Computed values

Crystal & Symmetry & System & Theory & Remark & Result \\
\hline
BAs doped to 10^19.55 cm⁻³ with beryllium and grown at 880 °C with the anion chemical potential a fraction 0.2 of the way from the anion-poor to the anion-rich limit & - & - & VASP (PBEsol with hybrid band edges) & - & log10 p (cm^-3) 19.55; acceptor level measured from the valence-band edge 0.0474 eV; μ − μ$_{sat}$ 0.179 eV \\
NV⁻ center with two Ge cap atoms in 3C-SiC containing 2.54% ¹³C and 0.9% ²⁹Si under (0, +0.6, 0)% strain & - & - & VASP (HSE06) and PyCCE & - & expected number of nuclear memories per defect 0.411; effective transverse relaxation time T$_{2}$* 2.79 µs; Hahn-echo T2 1.52 ms \\
Dy$_{5}$Pd$_{2}$Pt & Cmcm, no. 63 & - & DFT (r2SCAN) & 4f moments left out & total magnetic moment per atom 0.00 μB/atom \\
full-Heusler Rh$_{2}$FeSn & Fm$\bar{3}$m, no. 225 & - & DFT (r2SCAN) & - & formation energy from the elements -0.33 eV atom⁻¹ \\
Cd$_{2}$Zr$_{3}$Se$_{8}$ & R$\bar{3}$m, no. 166 & - & r2SCAN+rVV10 & - & calculated energy band gap 0.19 eV \\
VOF3 & Cc & - & r2SCAN+rVV10 & - & volumetric elastic modulus 33 GPa; shear elastic modulus 20 GPa; tensile modulus 49 GPa \\
K$_{2}$SrBr$_{3}$Cl & C2, no. 5 & - & G0W0@r2SCAN, before the exciton & - & one-shot GW bandgap before subtracting the exciton binding energy 7.09 eV \\
CsLi$_{2}$H$_{3}$ & Cmcm, no. 63 & - & hybrid DFT (HSE06) & - & calculated direct band gap 4.60 eV \\
Y$_{2}$Co$_{2}$Ga & Immm, no. 71 & without spin polarization & DFT (r2SCAN) & - & formation energy from the elements -0.26 eV atom⁻¹ \\
S-bridged dimer HCC-Si-S-Si-F (ε = −1%) & - & - & DFT-PBE & - & destabilisation due to strain and steric congestion 0.70 eV per dimer; E$_{ion}$ 4.48 eV \\
Li$_{2}$PbZnO$_{4}$ & P2/m, no. 10 & (111) surface & band alignment in G0W0 (on r2SCAN's bands) & - & G₀W₀ ionisation potential (IP) 6.74 eV; E$_{vac}$ − E$_{CBM}$ (G0W0, most stable face) 3.69 eV \\
LaAuSi & I4$_{1}$md, no. 109 & - & DFT (r2SCAN) & - & density 8.62 g cm⁻³; decomposition energy (negative if stable) 18 meV atom⁻¹; energy of cohesion 4.92 eV atom⁻¹; total DOS at the Fermi energy 0.67 per eV per atom \\
NaPa$_{9}$ & C2/m, no. 12 & - & DFT (r2SCAN) & - & density 13.90 g cm⁻³; decomposition energy (negative if stable) 54 meV atom⁻¹; energy of cohesion 5.79 eV atom⁻¹; total DOS at the Fermi energy 1.99 per eV per atom \\
Y$_{3}$CNF$_{2}$ & R3m, no. 160 & - & DFT (r2SCAN) & - & calculated energy band gap 0.88 eV \\
Sr$_{2}$MgNi$_{2}$ & P4/mbm, no. 127 & - & DFT (r2SCAN) & - & formation energy from the elements 0.10 eV atom⁻¹ \\
HfSnGeS$_{6}$ & P312, no. 149 & - & hybrid DFT (HSE06) & - & calculated direct band gap 1.61 eV \\